LaZnAl (space group P-6m2) by r2SCAN → D(E) averaged from about 0.2 eV below to about 0.2 eV above EF 0.857 states/eV per atom, Fermi-surface average of vF 3.465 10⁵ m/s, isotropically averaged Drude plasma energy 3.701 eV, ab-plane unscreened plasma frequency 3.460 eV, Drude plasma energy ħω_p along the c axis 4.141 eV, mean ρ0 × λ over crystal directions 15.25 10⁻¹⁶ Ω m²
rhombohedral CsN3 (space group R-3m) by HSE06 → computed min. direct gap 5.225 eV
tetragonal In3Al2P5 (space group I-4m2) by rev-vdW-DF2 → electron band mass 0.11 m₀
rhombohedral Cs2SeN2 (space group R-3m) by MACE-MPA-0 (machine-learned potential) (remark: doubtful: it relaxed to a cell whose proportions differ from the given one's by over 8%) → average volume per atom 33.9 A^3/atom
Ti4InSiC2 (space group P-6m2) by vdW-DF-C09 (remark: doubtful: it includes the strain energy of another functional's geometry) → E_f -0.85 eV atom⁻¹
orthorhombic In4PAsSb2 (space group Pmm2), at 3 GPa by PET-OMat-S (machine-learned potential) → frequency of the lowest Γ-point optical mode (negative values denote imaginary frequencies) 29.31 cm^-1
tetragonal Rb2AuF5 (space group P4/mmm) by PBEsol+D3(BJ) → computed E_gap 0.28 eV
orthorhombic TaPt2 (space group Immm) by PBEsol → E_f -0.77 eV atom⁻¹